Calculated properties

second intermediate in the aqueous cleavage of the Ge-Ge bond of GeHF2-GeH3 (a cluster model of germanium) by HF, 3 further explicit waters, etchant at 1 mol/L, associative path; at this point: with the bond broken and a new group on the center; ωB97M-V/SMD//B3LYP-D4; IAO net charge q(Ge) of the central atom: 1.71 e; IAO atomic charge on the departing Ge atom: -0.32 e
gas-phase dissociative electron attachment e⁻ + Fe(CO)4(CNMe) → Fe(CO)4 + CNMe⁻ (as loosely held pieces), CNMe: methyl isocyanide; PBE0-D3(BJ)//ωB97X-D3(BJ) (remark: not checked against measurements; the double hybrid and the other functionals disagree; a ground state's spin is unsure); reaction threshold energy from thermochemistry at 0 K: 2.12 eV
the reaction SiBrI3* → SiBrI2* + I* on Si-terminated TiSi(210) (axes b < c < a); r2SCAN+rVV10//rev-vdW-DF2 (remark: the same calculation in rev-vdW-DF2 missed its lab check; it probably has a faster way to split; further bonds break past the saddle); transition-state energy relative to the gas-phase reactant: -2.05 eV
OH-terminated amorphous HfO$_{2}$ (6.7 OH nm⁻²), reaction O-H* + HfCp2Cl2 → O-Hf(C5H5)Cl2* + CpH (HfCp2Cl2 = dichlorobis(cyclopentadienyl)hafnium) at a full inhibitor layer of aniline (bound by aniline + OH* → C6H6N* + H2O; 4.2 per nm²), less one molecule per cell,, simulation cell cross-section 1.19 nm²; ωB97M-V//r2SCAN+rVV10 (remark: not checked against measurements; from a constrained structure, not a true saddle; one patch of a glass that a learned potential made); TS energy relative to separated reactants: 1.32 eV; transition-state energy relative to the adsorbed state: 2.42 eV; change in transition-state energy on inhibition, inhibited minus uninhibited, most favourable site on each surface: 1.98 eV
pseudomorphic molybdenum on gold (110), 2-layer film; r2SCAN+rVV10; work function, φ: 3.80 eV; shortest distance between the first layer and substrate Au atoms: 2.88 Å; net atomic charge from Bader analysis, per first-layer atom: 0.41 e; magnitude of the topmost atomic layer's Hirshfeld magnetic moment per atom (spin only): 0.00 Bohr magnetons; surface-layer d-band centre with respect to the Fermi level: 0.05 eV
gas-phase ion-pair formation e⁻ + Rh(acac)(C4H6) → Rh(acac)⁻ + 1,3-C4H6⁺ + e⁻, acac: acetylacetonato, ligand: butadiene; r2SCAN-D4//ωB97X-D3(BJ) (remark: not checked against measurements; a ground state's spin is unsure); reaction threshold energy from thermochemistry at 0 K: 11.25 eV
Si$_{3}$Ge (P-4m2) doped with gallium to 7.5×10²⁰ cm⁻³ (6.25% of the germanium sites), non-SOC calculation, ordered alloy host at its undoped r2SCAN lattice constants, periodic neutral impurity array; TASK on r2SCAN geometries (remark: the same calculation in HSE06 missed its lab check); computed doping-induced change in the separation of the host-like conduction and valence band edges: -0.043 eV
argon–mercury neutral-atom pair in isolation, lowest state found, V(r)/(Z_1Z_2e²/4πε_0r); scalar-relativistic r2SCAN (remark: not checked against measurements); ratio of the interatomic potential to the unscreened nuclear Coulomb repulsion at 3.5 Å: 9.47e-07
CH$_{2}$C(O)CHCHCH* + O* → CH$_{2}$C(O)CHCCH* + OH* on Mo(110); harmonic transition-state theory on optB88-vdW//rev-vdW-DF2 (remark: the same calculation in rev-vdW-DF2 missed its lab check on barriers); 200 °C forward rate constant per site at unit coverages, log10(k/s⁻¹): -3.6; 300 °C forward rate constant per site at unit coverages, log10(k/s⁻¹): -0.6; 400 °C forward rate constant per site at unit coverages, log10(k/s⁻¹): 1.5; log10(k$_{rev}$/s⁻¹) at 300 °C, per site at unit coverages: 5.2
clean (110) surface of RuAl, C atom (bonded to 2 H and 2 C) of intact adsorbed (2,4-dimethylpentadienyl)(ethylcyclopentadienyl)ruthenium, areal coverage of 1.00 per square nanometer; r2SCAN ΔSCF on r2SCAN+rVV10 geometries (remark: its lab check passed, but had no case like this; partly dissociated, with a bond stretched by over 18%); C 1s core-electron binding energy (CEBE) from E$_{F}$ on a scale anchored to one measured line: 284.88 eV
gas-phase dissociative ionization e⁻ + SiMe(OSiH3) → Si(OSiH3)⁺ + CH3 + 2 e⁻; ωB97M-V//ωB97X-D3(BJ) (remark: not checked against measurements); reaction threshold energy from thermochemistry at 0 K: 9.28 eV
the aqueous equilibrium [Bi(H2O)8]³⁺ + C2O4²⁻ ⇌ [Bi(C2O4)(H2O)6]⁺ + 2 H2O, ligand, in any protonation state: oxalate; ωB97M-V/SMD//B3LYP-D4 with no outer waters (remark: this method missed its lab check; the method's mean absolute error on like measurements is 8.1 log units); lg K for complex formation at 25 °C: 20.1; standard reaction free energy ΔG° at 25 °C: -114.7 kJ/mol
β-Si$_{3}$N$_{4}$ (P6$_{3}$/m), arsenic incorporated on the silicon sublattice ($\mathrm{As_{Si}}$), N↑ − N↓ equivalent to 1 μB at q = -4 and 0 μB at q = -5; HISS (remark: it has rearranged away from the named sites; one charge is never the lowest (negative U); an unsure charge correction; such values missed their lab check); E$_{rel}$ (q = -4, from the q = -5 geometry): 0.90 eV; Huang–Rhys factor for lattice relaxation after the charge-state change -5 → -4, evaluated in charge state -4: 23; effective phonon energy ħΩ in charge state -4, along the -4/-5 configuration coordinate: 31 meV; E$_{rel}$ (q = -5, from the q = -4 geometry): 1.47 eV; Huang–Rhys factor for lattice relaxation after the charge-state change -4 → -5, evaluated in charge state -5: 28; effective phonon energy ħΩ in charge state -5, along the -4/-5 configuration coordinate: 47 meV
initially bare Si(111), with adatoms and rest atoms (2×2), after adsorbing 5.2 H per nm², reaction 1/2 H2(g) → H(surface), 1.53 nm² cell; rev-vdW-DF2//r2SCAN+rVV10 (remark: r2SCAN+rVV10 missed its lab check on metals; a rebuilt layer, which a real surface needn't reach); ΔE$_{r}$ averaged over coverage from 0 to this value: -0.83 eV; mean ΔE$_{rxn}$ from 3.9 nm⁻² up to this coverage: -1.05 eV
rutile TiO2 (P42/mnm), interstitial H next to interstitial H, charge +1, spin 1/2, about C1 symmetry; DD-PBE0 on HSE06 geometries (remark: this charge is never the stable one); integrated spin density summed over all H sites: 0.00 electrons; integrated spin density summed over all O sites: 0.04 electrons; integrated spin density summed over all Ti sites: 0.96 electrons
Al (Fm-3m), randomly distributed O interstitials, N$_{defects}$/N$_{sites}$ = 2.9/100, static ions, directional average; r2SCAN + Kubo-Greenwood on PBEsol geometries (remark: not checked against measurements); residual resistivity ρ$_{0}$: 9.2 uOhm cm; residual electrical resistivity normalized by defect concentration: 3.2 μΩ cm per % of sites